Computed values

crystal	symmetry	case	theory	remark	adsorption energy per Cl atom (against ½ Cl2, negative if bound, without zero-point energy) [eV]
Ni-Al compound NiAl	Pm3̄m, cubic	self-supporting film (orientation (111), thickness 0.74 nm), 9 atomic layers, Al-terminated on both sides, ordered Cl adlayer of 7.1 atoms/nm² on the top surface	RPBE on rescaled r²SCAN geometries	not checked against measurements	-2.23